We ran DFT-r2SCAN on a Si vacancy near the SiO₂/4H-SiC(1-100) interface (4-fold C-coordinated site in 4H-SiC, 5.5 Å away from interface 1) (remark: one site in one model; the same calculation in HSE06 missed its lab check) and found that its defect level (-1/-2) above EV of 4H-SiC is 2.11 eV and its defect level (-2/-3) above EV of 4H-SiC is 2.55 eV.